DFT results

* m-Hf₀.₅Zr₀.₅O₂ (110) slab in vacuum (P21/c, 8 cation layers), Hf and Zr in alternate planes, at -3% biaxial strain, bare: r2SCAN+rVV10 (remark: this method missed its lab check) change from the bulk in the spacing between cation layers 7 and 8 (counted from the face with the higher vacuum level) -14.5 %
* a free-standing (100) film of 12 cation layers cut from tetragonal (P42/nmc) HfO2, indexed on a 3.6 × 3.6 × 5.2 Å cell, bare: r2SCAN+rVV10 (remark: this method missed its lab check; it may have no barrier to the lower form; only metastable) change from the bulk in the spacing between cation layers 7 and 8 (counted from the face with the higher vacuum level) -10.2 %, change from the bulk in the spacing between cation layers 8 and 9 (counted from the face with the higher vacuum level) 17.8 %, change from the bulk in the spacing between cation layers 9 and 10 (counted from the face with the higher vacuum level) -20.4 %, change from the bulk in the spacing between cation layers 10 and 11 (counted from the face with the higher vacuum level) 34.9 %, change from the bulk in the spacing between cation layers 11 and 12 (counted from the face with the higher vacuum level) -33.5 %